Computed values

compound, space group, system, functional, remark, result
RuRh₃Co₂, C2/m, biaxially strained by -1.2% in the (001) plane, SevenNet-l3i5 (machine-learned potential), -, E(ε) − E(0) 5.758 meV per atom; average in-plane stress (σ_xx + σ_yy)/2 (tensile > 0) -6.065 GPa
ordered W₀.₅Mo₀.₅Se₂, P6̄m2, biaxially strained by +1.5% in the (0001) plane, GFN1-xTB (tight binding), -, E(ε) − E(0) 4.757 meV per atom; average in-plane stress (σ_xx + σ_yy)/2 (tensile > 0) 2.537 GPa
Fe3Ni2, P4/mmm, +1% biaxial strain in the (001) plane, DFT (PBEsol), doubtful, E(ε) − E(0) 1.937 meV per atom
Al3PAsSb, P3m1, +1% uniaxial strain along [11-20], PET-OMAD-S+D3(BJ) (machine-learned potential), -, E(ε) − E(0) 0.609 meV per atom; uniaxial stress σ (positive in tension) 0.822 GPa
Ta₃Mo₂CrN₆, P3m1, biaxially strained by +0.5% in the (0001) plane, MACE-MPA-0 (machine-learned potential), -, E(ε) − E(0) 0.993 meV per atom; average in-plane stress (σ_xx + σ_yy)/2 (tensile > 0) 3.090 GPa
ordered Sn₀.₅Ge₀.₂₅Si₀.₂₅, P4̄m2, "ε_[110] = +1%, uniaxial", PET-OMAD-S (machine-learned potential), -, E(ε) − E(0) 0.451 meV per atom; uniaxial stress σ (positive in tension) 0.532 GPa
CoPt₂Ni, P3m1, "biaxially strained by +3% in the (0001) plane, cell otherwise fixed", PET-OMat-S (machine-learned potential), -, E(ε) − E(0) 35.62 meV per atom; average in-plane stress (σ_xx + σ_yy)/2 (tensile > 0) 12.87 GPa
LiCuZrS3, Cmcm, +1.5% biaxial strain in the (001) plane, PET-MAD-S 1.6+D3(BJ) (machine-learned potential), -, E(ε) − E(0) 3.341 meV per atom; average in-plane stress (σ_xx + σ_yy)/2 (tensile > 0) 1.958 GPa